bulk α-PbO2-type (Pbcn) TiO2
functional: PBEsol on r2SCAN+rVV10 geometries
remark: not checked against measurements; these methods wrongly put other TiO2 phases below rutile
energy relative to the bulk rutile (P42/mnm) phase: -23.0 meV per cation